(110)-oriented Hf2Pt2GaBi surface (I-42d), 4.5 Å film; r2SCAN meta-GGA; average nearest-neighbor distance 2.606 Å; vertical distance between the film's topmost and bottommost nuclei 3.142 Å; minimum interatomic distance 2.524 Å
Ti4NiCu (P4/mmm), point defect Zn_Ni, 1 in 4; DFT-LDA; density of states within about 0.4 eV of the Fermi energy 0.820 states/eV per atom
LiGaAs2O7 (C2), neutral point defect V_O (site 1 of 4), 33-atom cell; DFT (PBEsol); calculated largest energy gap near the Fermi level 2.110 eV; calculated occupied-unoccupied gap 2.110 eV
(101)-oriented FeBi2 surface (I4/mcm), 6.5 Å film; DFT (PBEsol); average nearest-neighbor distance 2.643 Å; vertical distance between the film's topmost and bottommost nuclei 4.784 Å; minimum interatomic distance 2.444 Å
NaGeP (P63mc); SevenNet-l3i5 (machine-learned potential); E_f -0.3 eV atom⁻¹
(10-11)-oriented PdAu2 surface (R-3m), 13.5 Å film; AM05 (remark: doubtful); density of states within about 0.2 eV of the Fermi energy 0.489 states/eV per atom
(100)-oriented Ga2Al3Sb5 surface (I-4m2), 4.3 Å film; r2SCAN meta-GGA; surface energy σ 0.5 J/m2
Magnéli phase Ti5O9, point defect In_Ti (site 1 of 6), 1 in 10; DFT-LDA (remark: doubtful: it includes the strain energy of another functional's geometry); energy of substitution 4.5 eV